Simulation summary

AlCuAg2 [Imm2] | PET-OMat-S (machine-learned potential) | E_f: -0.06 eV/atom
In2B5N4As3 [Cm] | hybrid DFT (HSE06) | E_f: -0.02 eV/atom
LiLaCaS3 [C2/m] | DFT (PBEsol) | E_f: -1.94 eV/atom
PtIrSi2 [Pmc21] | PET-OMat-S (machine-learned potential) | E_f: -0.72 eV/atom
AgScSe2 [P-421m] | DFT (PBEsol) | E_f: -1.08 eV/atom
Ag2Ni2CaSrSi4 [C222] | DFT (r2SCAN) | E_f: -0.35 eV/atom
Li2LaAlO4 [I-42m] | DFT (PBEsol) | E_f: -2.85 eV/atom
AlMo2Nb [Ama2] | DFT (r2SCAN) | E_f: -0.27 eV/atom
PbSrSe2 [P4/mmm] | RPA@r²SCAN | E_f: -1.50 eV/atom
In3Na2Cl5 [C2/m] | DFT (PBEsol) | E_f: -1.19 eV/atom
Cu4ZnNb [F-43m] | hybrid DFT (HSE06) | E_f: 0.15 eV/atom
SnCdS2 [Amm2] | rVV10 | E_f: -0.50 eV/atom